First-principles data

1. CaV₂Al₄ in I4/mmm: r2SCAN meta-GGA fractional change in magnetic moment per fractional change in volume 1.12, bulk modulus B 88.5 GPa
2. CrRhPd₆ in P4/mmm: r2SCAN meta-GGA fractional change in magnetic moment per fractional change in volume 1.04, bulk modulus B 180 GPa
3. VNi₄Ge in C2/m: r2SCAN meta-GGA fractional change in magnetic moment per fractional change in volume 5.08, bulk modulus B 218 GPa
4. Ti₃Sb in I4/mcm: r2SCAN meta-GGA fractional change in magnetic moment per fractional change in volume 5.22, bulk modulus B 113 GPa